Within r²SCAN+rVV10 on rescaled PBEsol geometries, cobalt as a solute on the (110) face of cubic Mo in No. 229 (stepped (5 4 -1) surface without reconstruction, 11.5 Å terraces, steps parallel to [1-11], one step-edge Mo replaced by Co every 8.1 Å along the step) (remark: relaxed with another moment than this method's) is found to have a magnetic moment of Co of 1.7 μB.
Within RPBE on r²SCAN geometries, a cobalt substitutional (CoIr) in cubic Ir in No. 225 is found to have a magnetic moment of Co of 1.28 μB.
Within PBEsol on r²SCAN geometries, a cobalt-on-phosphorus substitution (CoP) in hexagonal MoP in No. 187 is found to have a magnetic moment of Co of 0.87 μB.
Within optB86b-vdW on r²SCAN geometries, Co migration by the vacancy mechanism in Ti in P63/mmc (on Ti's site, paired with a vacancy of Ti) is found to have a magnetic moment of Co (in the lowest state) of 0.15 μB.
Within PBEsol on r²SCAN geometries, a cobalt-on-tungsten substitution (CoW) in hexagonal CW in No. 187 is found to have a magnetic moment of Co of 0.0 μB.